- Co2NiSi6 (No. 139), under uniaxial strain of +2% in the [110] direction, other dimensions fixed: PBE density of electronic states g(E) within roughly 0.2 eV on either side of the Fermi level 0.263 states/eV per atom, strain-induced change in total energy 3.721 meV/atom, uniaxial stress σ (positive in tension) 4.326 GPa
- Ba2NbO6Zr (No. 123), under uniaxial strain of -4.5% in the [001] direction, other dimensions fixed: revPBE density of electronic states g(E) within roughly 0.2 eV on either side of the Fermi level 0.209 states/eV per atom, strain-induced change in total energy 30.78 meV/atom, uniaxial stress σ (positive in tension) -16.07 GPa
- NiPtZr2 (No. 38), -0.75% isotropic strain within the (001) plane: PBEsol density of electronic states g(E) within roughly 0.2 eV on either side of the Fermi level 0.593 states/eV per atom, mean Fermi speed 3.493 10⁵ m/s, strain-induced change in total energy 1.656 meV/atom, average of the two in-plane principal stresses (tension taken as positive) -1.990 GPa
- CdSn2CuO4 (Pmm2), at 6 GPa: PBE+D3(BJ) density of electronic states g(E) within roughly 0.2 eV on either side of the Fermi level 0.491 states/eV per atom
- TlBiMo2O6 (Pmm2), +1.5% biaxial strain in the (100) plane: r²SCAN+rVV10 density of electronic states g(E) within roughly 0.2 eV on either side of the Fermi level 0.271 states/eV per atom, average of the two in-plane principal stresses (tension taken as positive) 4.898 GPa
- Li2NbSe6Ta (No. 148): PBE (remark: doubtful) density of electronic states g(E) within roughly 0.2 eV on either side of the Fermi level 0.131 states/eV per atom
- Cu3Ge (No. 221): WC density of electronic states g(E) within roughly 0.2 eV on either side of the Fermi level 0.329 states/eV per atom, mean Fermi speed 9.562 10⁵ m/s
- NiB (Cmcm): PBE density of electronic states g(E) within roughly 0.2 eV on either side of the Fermi level 0.281 states/eV per atom, mean Fermi speed 4.834 10⁵ m/s
- AgAu2Sn (No. 187), +1.6% isotropic strain within the (0001) plane: r²SCAN+rVV10 density of electronic states g(E) within roughly 0.2 eV on either side of the Fermi level 0.486 states/eV per atom, mean Fermi speed 7.890 10⁵ m/s
- CoFeNiPd (No. 47): PBEsol density of electronic states g(E) within roughly 0.2 eV on either side of the Fermi level 0.730 states/eV per atom, mean Fermi speed 3.447 10⁵ m/s, spin polarization around the Fermi energy -60.51 %, maximum spin magnetic moment on a single atom 2.858 Bohr magnetons
- FeSb2Sc3Y3 (No. 38): vdW-DF-C09 density of electronic states g(E) within roughly 0.2 eV on either side of the Fermi level 1.006 states/eV per atom
- N3Ta2V (No. 174): revPBE (remark: doubtful) density of electronic states g(E) within roughly 0.2 eV on either side of the Fermi level 0.185 states/eV per atom
- Sn2CGe (R3m), -1.5% biaxial strain in the (10-10) plane: optB88-vdW density of electronic states g(E) within roughly 0.2 eV on either side of the Fermi level 0.186 states/eV per atom, mean Fermi speed 4.265 10⁵ m/s
- hcp Ag: LDA density of electronic states g(E) within roughly 0.2 eV on either side of the Fermi level 0.277 states/eV per atom, mean Fermi speed 13.35 10⁵ m/s
- BNi6Si2 (No. 189), uniaxial strain ∥ [0001]: +1.6%: PBE density of electronic states g(E) within roughly 0.2 eV on either side of the Fermi level 0.431 states/eV per atom
- GeSSe (No. 11): LDA density of electronic states g(E) within roughly 0.2 eV on either side of the Fermi level 0.130 states/eV per atom
- AlCu2Ni2 (No. 166): r²SCAN density of electronic states g(E) within roughly 0.2 eV on either side of the Fermi level 0.608 states/eV per atom
- Al6NbTa (No. 12), -1% isotropic strain within the (001) plane: PBEsol density of electronic states g(E) within roughly 0.2 eV on either side of the Fermi level 0.139 states/eV per atom
- Ag3Bi2Cu3 (No. 25): PBEsol density of electronic states g(E) within roughly 0.2 eV on either side of the Fermi level 0.389 states/eV per atom
- MnO6Pb2Ti (No. 123): LDA density of electronic states g(E) within roughly 0.2 eV on either side of the Fermi level 0.159 states/eV per atom, spin polarization around the Fermi energy 83.93 %, maximum spin magnetic moment on a single atom 2.546 Bohr magnetons
- Ge4HfTaZr2 (No. 47), -0.5% isotropic strain within the (010) plane: optB88-vdW density of electronic states g(E) within roughly 0.2 eV on either side of the Fermi level 0.438 states/eV per atom
- GaAlCO (P3m1), at 5 GPa: PBEsol (remark: doubtful: the average over energy may be far from the value at the Fermi level itself, and can even change the other way) density of electronic states g(E) within roughly 0.2 eV on either side of the Fermi level 0.121 states/eV per atom
- Pb2PdZr (No. 129): vdW-DF-cx density of electronic states g(E) within roughly 0.2 eV on either side of the Fermi level 0.479 states/eV per atom
- Ag3H4LiSn2 (No. 5): revPBE density of electronic states g(E) within roughly 0.2 eV on either side of the Fermi level 0.201 states/eV per atom